First-principles data

At the HSE06 level, P on C's site next to a vacancy of C in 4H-SiC (P63mc) (on the hexagonal site of C and the quasi-cubic site of C, net spin 0 μB at charge +1 and 1 μB at charge 0) (remark: one charge is never the lowest (negative U); such values missed their lab check) shows a structural relaxation energy of the q = +1 state from the atomic positions of the q = 0 state of 0.65 eV, a Huang-Rhys parameter for charge state +1, from the relaxed geometry of charge state 0 of 16, an effective vibrational energy ħΩ of the charge +1 state along the +1/0 configuration coordinate of 36 meV, a structural relaxation energy of the q = 0 state from the atomic positions of the q = +1 state of 0.52 eV, a Huang-Rhys parameter for charge state 0, from the relaxed geometry of charge state +1 of 15 and an effective vibrational energy ħΩ of the charge 0 state along the +1/0 configuration coordinate of 30 meV.